DFT results

compound	case	functional	ECN(Y)	average length of bonds to Y [Å]	ECN(Hf)	average length of bonds to Hf [Å]	ECN(Ta)	average length of bonds to Ta [Å]
antipolar orthorhombic (Pbca) HfO2 co-doped with 6.25 cat.% Y and 6.25 cat.% Ta	Hf28Y2Ta2O64 SQS supercell, one configuration, matched to the polar phase's (001) plane at 0% biaxial strain, own lowest-energy orientation	r2SCAN+rVV10	6.8	2.257	6.8	2.133	6.8	2.051